Computed values

wurtzite AlN with Ca on 25% of the cation sites and Hf on 25% of the cation sites (stress-free, one quasi-random Al24Ca12Hf12N48 cell, uniform polarization reversal through the layered hexagonal structure) was studied in r2SCAN+rVV10, where its V‡ per cation site equals 24.87 Å3, its c/a ratio at the transition state equals 1.258 and its calculated Eg (at the transition state) equals 1.34 eV.
the gas-phase dissociative electron attachment e⁻ + WO2(NEtMe)2 → WO2(NEtMe) + NEtMe⁻ was studied in r2SCAN-D4//ωB97X-D3(BJ) (remark: not checked against measurements), where its reaction threshold energy from thermochemistry at 0 K equals 3.20 eV.
Within rev-vdW-DF2 with HSE06 band edges, an Ag dopant on a Si site (AgSi) in alpha-quartz SiO₂ (P3₂21, #154) (μi = μi(pure element) for every species) (remark: not converged with the cell's size; not checked against measurements) is found to have a ΔHf (EF = E_VBM + Eg/2) of 10.94 eV and a q minimizing the formation energy E_f(q) at EF = Eg/2 above the VBM of -1 e.
an interstitial N₂ molecule in 2:1:3 amorphous In-Ga-Zn oxide (ratio In:Ga:Zn) (Fermi level at the CBM, referenced to gas-phase N₂) was studied in DFT-r2SCAN (remark: a learned potential made the glass; not checked against measurements; without dispersion), where its formation energy SD over void-adjacent sites (net charge 0) equals 0.58 eV.